Simulation summary

crystal	case	method	remark	result
bare (110) surface of rutile SnO2	recoil ejection of Sn from the surface, kick along the outward normal to the Sn atom, which has 5 Sn-O bonds to the surface and lies 1.59 Å below the highest atom, 1.29 nm² cell at 0 K, one trajectory after a recoil of 16.08 eV	r²SCAN molecular dynamics	-	height of the Sn atom above its initial position at 89.61 fs 3.52 Å; height of the Sn atom above its initial position at 110.61 fs 4.03 Å; height of the Sn atom above its initial position at 134.61 fs 4.54 Å
polar orthorhombic (Pca21) HfO2 with Y on 12.5% of the cation sites and compensating vacancies on 3.12% of the O sites	(001) film at -2% biaxial strain, one quasi-random Hf28Y4O62 cell	r²SCAN+rVV10	not checked against measurements	cell length a 5.139 Å; unit-cell dimension along the b axis 4.956 Å; c lattice parameter 5.178 Å
AlCl3(ads) on Ni(111)	-	detailed balance with unit sticking on rev-vdW-DF2	this method missed its lab check on binding energies; some starts fell apart, so it may be short-lived	log10 of the desorption rate constant in s⁻¹ at 200 °C -2.6; log10 of the desorption rate constant in s⁻¹ at 300 °C 0.6; log10 of the desorption rate constant in s⁻¹ at 400 °C 2.8
monoclinic hafnium oxide	pair made of hafnium-site aluminum and hafnium-site aluminum, net spin 1 μB at charge -1 and 0 μB at charge -2, in a metastable form at charge -2	r2SCAN	one charge is never the lowest (negative U); the host also self-traps holes; from an extrapolated curve; such barriers missed their lab check, and real ones can be far lower	classical hole capture barrier at charge -2 from the configuration coordinate diagram 0.05 eV; nonradiative hole capture barrier in the Marcus approximation, charge state -2 before capture 0.09 eV